Computed values

With DFT (PBEsol), we obtain for O substituting for Si in an off-center position in TiSi (titanium monosilicide) (space group Pnma, no. 62) (remark: not checked against measurements) an E_f − E_f,min for O sites, Ti-rich limit bounded by zero native defect formation energy of 0.00 eV, an E_f − E_f,min for O sites, Si-rich limit bounded by zero native defect formation energy of 1.16 eV and a relative formation energy of O (most stable site = 0) at chemical potentials midway between the two limits of 0.00 eV.
With PBEsol on rescaled r2SCAN geometries, we obtain for NiAl (space group Pm-3m) (remark: not checked against measurements) a bulk Sharvin conductance per unit area in the [10-1] direction at 300 K of 1.03 ×10¹⁵ S/m².
With r2SCAN+rVV10, we obtain for a surface O atom (bonded to H and Zn; accepting an H bond from O; 0.2 Å above the adsorbate-free surface's top heavy atom) beside the adsorbed product of the step O-H* + ZrCl4 → O-ZrCl3* + HCl on hydroxylated wurtzite ZnO(0001), with 5.6 bridging OH per nm² (coverage 0.92 per nm²) (remark: the slab has an unscreened polarization field; the product may have lower forms) an oxygen–hydrogen bond length of 0.96 Å, an oxygen–zinc bond length of 1.95 Å and a length of the hydrogen bond accepted from oxygen, measured between H and the acceptor of 1.61 Å.
With r2SCAN+rVV10//rev-vdW-DF2, we obtain for cleavage of fluorine from surface-bound SiClF3, with SiClF2 and F both staying adsorbed, on tetragonal MoSi2(112) terminated by silicon (remark: the same calculation in rev-vdW-DF2 missed its lab check; only an estimate, as no saddle converged) an activation energy from the adsorbed reactant of 0.87 eV and a TS energy vs. gas-phase reactant of 0.56 eV.
Calculations on the gas-phase reaction Ru(EtCp)(dmpd) + H2O → Ru(EtCp)(OH) + Hdmpd (dmpd: 2,4-dimethylpentadienyl) with PBE0-D3(BJ) (remark: not checked against measurements; the saddle lies below the separated products; the barrier from the reactants' complex may be much higher) yield an enthalpy of activation at 298 K (one step, relative to separated reactants) of 80.7 kJ mol⁻¹ and an entropic term ΔS‡ of the one-step barrier at 298 K and 1 bar, measured from separated reactants of -159 J/(mol K).
Calculations on an O atom (bonded to 1 In, 1 Ga and 2 Zn; 2.74 Å from the defect) at interstitial H (charge -1; as H on metal; nearest metals Zn at 1.7 Å, Zn at 1.8 Å, In at 2.2 Å, Zn at 2.5 Å and In at 3.2 Å) in a-InGaZnO4 with HSE06 on r2SCAN geometries (remark: such values missed their lab check; a learned potential made the glass; usually not the lowest form at this charge) yield a C_Q (e²qQ/h) of ¹⁷O of -2.23 MHz.
Calculations on [Mn(C6H5N3)(H2O)5]²⁺ in aqueous solution (octahedral, sextet, ligand bound by 1 ring N, protonated at ring N; ligand, in any protonation state: benzotriazole) with B3LYP-D4/C-PCM with 12 explicit outer waters yield an avg. d(Mn–N_ring) of 2.258 Å, an average Mn–O distance to the coordinated water molecules of 2.237 Å, a number of H-bonds donated by the solute to the outer waters of 11 and a number of hydrogen bonds accepted from outer-sphere water molecules of 5.
With a collision-limit estimate on r2SCAN-D4//PBE0-D3(BJ), we obtain for the gas-phase reaction InH(NMe2)2 → InH(NMe2) + NMe2 (remark: not checked against measurements) a log10 of an upper bound on the high-pressure rate constant in s⁻¹ at 200 °C of -4.0, a log10 of an upper bound on the high-pressure rate constant in s⁻¹ at 300 °C of 0.2 and a log10 of an upper bound on the high-pressure rate constant in s⁻¹ at 400 °C of 3.1.
With ωB97M-V without VV10//ωB97X-D3(BJ), we obtain for gaseous Zn(SH)2 (name: bis(sulfanyl)zinc) a total dipole moment of 0.86 D.
Calculations on an intermediate in the gas-phase ligand-exchange reaction ScBr3 + AlI3 → ScBr2I + AlBrI2 (singlet, with both the reactant and the product bonds) with ωB97X-D3(BJ) yield an Al-Br bond distance (bond that forms during the reaction) of 2.42 Å and a Mayer bond order of the Al–Br bond formed in the reaction of 0.68.
Calculations on Cu_C in cubic diamond (carbon) (charge -2, spin 1/2, about Cs symmetry, nucleus: C with 4 C at 1.49 to 1.56 Å, 2.6 Å from the atom with the most spin, mean of 3 alike) with hybrid DFT (HSE06) yield an A(¹³C) principal value (smallest in magnitude) of -13.4 MHz, a middle principal component of the carbon-13 HFC tensor (ordered by magnitude) of -14.9 MHz, a largest-magnitude principal value of the ¹³C hyperfine tensor of -15.6 MHz and a core-polarization correction to the ¹³C Fermi-contact hyperfine coupling of 1.73 MHz.
Calculations on the reaction SiH3Cl(g) → SiH3* + Cl* (dissociative adsorption) at the two atoms of the upper terrace's last dimer (bare Si and bare Si) on otherwise H-covered Si(001)-(2×1) with SB steps (rebonded) (A = 4.73 nm² per surface cell) with r2SCAN+rVV10 yield a ZPE correction to the activation barrier, relative to the adsorbed state of -0.01 eV, a zero-point vibrational contribution to the energy of the activated complex, relative to the separated reactants of 0.01 eV, a zero-point energy correction to the adsorption energy before reaction of 0.02 eV and a ZPE(product) − ZPE(separated reactants) of 0.02 eV.